Simulation summary

GGA-PBEsol predicts that a (11-20) film of La2Rh (about 8 Å thick, with Ce for the outermost La) has a calculated Eg of 0.00 eV.
HSE gives the (110) facet of La5Ag3 in P4/mmm, No. 123 (t_film = 10.6 Å) a calculated Eg of 0.00 eV.
WC predicts that the (001) surface of FePd5Cu6 in Immm (11.5 Å film) has a calculated Eg of 0.00 eV.
r²SCAN predicts that LaAgSeTe in R-3m, No. 166 has a calculated Eg of 1.80 eV.
GGA-PBEsol predicts that the (100) surface of SrAc2S2H4 in I4/mmm (6.2 Å film) has a calculated Eg of 0.48 eV.
r²SCAN gives the (0001) surface of RhZn2Ga in P63/mmc (15.8 Å film) a calculated Eg of 0.00 eV.
r²SCAN predicts that δ′-dititanium nitride in I4_1/amd, No. 141 has a calculated Eg of 0.00 eV.
r²SCAN gives a (10-10) thin film of BaO (barium oxide) (roughly 8 Å in thickness, outermost Ba sites occupied by Ca) a calculated Eg of 2.06 eV.
r²SCAN+SOC gives the (110) facet of Mg4IrCu in P4/mmm, No. 123 (t_film = 9.1 Å) a calculated Eg of 0.00 eV.
MS2 gives SnPb2TeO4Br2 in Amm2, No. 38 a calculated Eg of 1.45 eV.
GGA-PBEsol gives the (110) facet of Mo5Pt4 in I4/mmm, No. 139 (t_film = 17.7 Å) a calculated Eg of 0.00 eV.
r²SCAN predicts that the (100) surface of Al5P2As3 in C2 (4.4 Å film) has a calculated Eg of 0.21 eV.
DFT-LDA predicts that NbSn2PtTe7Se in Pm, No. 6 has a calculated Eg of 0.00 eV.
EV93 gives the (010) facet of Cr5Fe3 in Cmmm, No. 65 (t_film = 5.9 Å) (remark: doubtful) a calculated Eg of 0.00 eV.
HSE predicts that a (11-20) thin film of Ba2PdGe (about 9 Å thick, orientation given in the ordered crystal's axes, with gold in place of the outermost palladium) has a calculated Eg of 0.00 eV.
GGA-PBEsol gives CuIn in I4/m, No. 87 a calculated Eg of 0.00 eV.
HSE predicts that ScIrCoGa in F-43m has a calculated Eg of 0.00 eV.
HSE gives the (110) facet of Ag2Sn3Se8 in C2/m, No. 12 (t_film = 13.0 Å) a calculated Eg of 1.27 eV.
r²SCAN+D4+SOC predicts that the (101) facet of BaMgPF in P4/nmm, No. 129 (t_film = 7.8 Å) has a calculated Eg of 1.85 eV.
HSE gives V6TeSe in Pm-3, No. 200 a calculated Eg of 0.00 eV.
GGA-PBEsol predicts that the (110) surface of La3Zn2 in I4/mmm (7.9 Å film) has a calculated Eg of 0.00 eV.
HSE predicts that a (110) thin film of MoIr (parent-cubic {100} orientation, with a thickness of about 10 Å) has a calculated Eg of 0.00 eV.
GGA-PBEsol predicts that the (11-20) facet of TaMoN2 in P-6m2, No. 187 (t_film = 4.3 Å) has a calculated Eg of 0.00 eV.
r²SCAN gives Ta4TiWMo10 in Cmmm a calculated Eg of 0.00 eV.